Computed values

| formula | case | theory | remark | zero-field OOP polarization of the mid-film geometry (ref. cubic fluorite) [μC cm⁻²] | dielectric displacement at the film centre [μC cm⁻²] | out-of-plane strain at the film center relative to bulk with the same in-plane lattice parameters [%] | average out-of-plane polar cation–anion displacement in the bulk [Å] |
|---|---|---|---|---|---|---|---|
| short-circuited Ir(111)/Hf0.5Zr0.5O2(111)/Ir(111) capacitor with the film in the ferroelectric Pca2_1 phase | 6 cation planes thick, ordered alloy, fcc Ir strained to fit the film, abrupt single-domain model, polarization counted from cubic fluorite, with 1/2 H added for each outermost cation at its top interface, polarized away from the top interface | r²SCAN+rVV10 | not checked against measurements | 32.8 | 33.0 | 0.0 | 0.17 |